First-principles data

- Pd2Ga3 in P-3m1: PBEsol (remark: without LO-TO splitting) top zone-centre optical mode 222 cm-1
- Cu2InAlSe4 in I-42m: r2SCAN hole effective mass (harmonic mean over directions) 0.251 m_0
- AlGaN₂ in P3m1: PBEsol G_H 113.0 GPa, Hill-averaged Young's modulus 284.4 GPa, elastic stiffness coefficient c11 363.3 GPa, elastic stiffness coefficient c12 132.7 GPa, elastic stiffness coefficient c13 97.59 GPa
- titania-II in Pbcn, under biaxial strain of -1.5% in the (001) plane, other dimensions fixed: r2SCAN frequency of the lowest Γ-point optical mode (negative values denote imaginary frequencies) 162.8 cm-1, average ε_∞ 6.695, orientationally averaged refractive index in the long-wavelength limit 2.587; vs experimental value: unstrained TiO2 (anatase, I41/amd): refractive index = 2.52; unstrained TiO2 (rutile, P42/mnm): electronic permittivity = 7.3 (square of refractive index)
- AgCuSe₄Tl₂ in I4̄2m: TASK N(E) within ~0.4 eV of E_F 0.185 states/eV per atom
- LaSeO3F in P21/m: HISS computed E_g 6.60 eV
- scandium niobate in C2/m, +0.8% equibiaxial strain in (001): HSE06 longest Nb–neighbour distance in the first coordination sphere 2.296 Å, strain perpendicular to the (001) plane -0.487 %
- AlAs₄In₄P in R3m, under uniaxial strain of -3% in the [112̄0] direction: PBEsol0 atomic volume 25.6 Å^3/atom
- InLaSnY in F4̄3m, constrained to the CaLaInSn lattice: HSE06 frequency of the lowest Γ-point optical mode (negative values denote imaginary frequencies) 86.82 cm-1
- BPSi₂ in I4̄2d, under uniaxial strain of -1.2% in the [100] direction: r2SCAN unit cell dimension c 9.885 Å, crystallographic density D_x 2.698 g/cc, average nearest-neighbor distance ⟨d_NN⟩ 2.079 Å, distance from silicon to the closest atom in its first coordination shell 2.010 Å, longest Si–neighbour distance in the first coordination sphere 2.011 Å, mean transverse strain ε_trans 0.289 %
- Zr3N2S in P63/mmc: revTPSS (remark: doubtful: it includes the strain energy of another functional's geometry) ΔH_f -1.79 eV per atom
- Al₂AsB₂P₃ in P3m1: r2SCAN ΔH_f -0.24 eV per atom
- germanium(IV) bromide in I4̄2m, constrained to the SiBr₄ lattice: PBEsol+D3 computed direct gap E_g,dir 2.319 eV
- BeZnPb2N4 in I-4: r2SCAN atomic volume 13.2 Å^3/atom
- FeSi-type RuSi in P213, +1.5% biaxial strain in the (001) plane: PBEsol atomic volume 13.1 Å^3/atom
- AgCu₃Ru₂ in Amm2, at 3 gigapascals: AM05 N(E) within ~0.2 eV of E_F 1.209 states/eV per atom
- ZnSiN2 in I-42d: PBEsol atomic volume 10.2 Å^3/atom
- CoGaIr₂ in P4/mmm: PBEsol (remark: not the ground state) ΔH_f -0.09 eV per atom
- Bi₂CaHfO₆ in R3: PBEsol ΔH_f -2.30 eV per atom
- Cs₂PtS₂ in Immm: PBEsol K_0 37 GPa
- AgAl₆Ti in P4/mmm, constrained to the TiCuAl₆ lattice: rMS-RPBEl N(E) within ~0.2 eV of E_F 0.560 states/eV per atom
- Ag₂CuW in P4/mmm: LDA (remark: doubtful) average electron speed at the Fermi level 4.604 10⁵ m/s
- 9R-zinc sulphide: DD-RSH-CAM computed direct gap E_g,dir 4.171 eV; vs experimental value: ZnS (sphalerite, F-43m): band gap = 3.6 eV (at Γ)
- Mo₂P₃ in P6̄m2: optPBE-vdW ΔH_f -0.53 eV per atom